scalar-relativistic ωB97M-V gives the Cu–As pair (neutral atoms, isolated) (lowest-energy electronic solution found, classical scattering integral over the repulsive part of the pair potential, energy as ECM) (remark: not checked against measurements) a transport cross-section σtr at E = 100 eV of 3.60 Å², a transport cross-section σtr at E = 300 eV of 2.31 Å², a transport cross-section σtr at E = 1000 eV of 1.27 Å² and a transport cross-section σtr at E = 3000 eV of 0.646 Å².
scalar-relativistic Hartree-Fock predicts that the F–Ne pair (neutral atoms, isolated) (lowest-energy electronic solution found, classical scattering integral over the repulsive part of the pair potential, energy as ECM) (remark: not checked against measurements) has a transport cross-section σtr at E = 100 eV of 1.62 Å², a transport cross-section σtr at E = 300 eV of 0.864 Å², a transport cross-section σtr at E = 1000 eV of 0.383 Å² and a transport cross-section σtr at E = 3000 eV of 0.143 Å².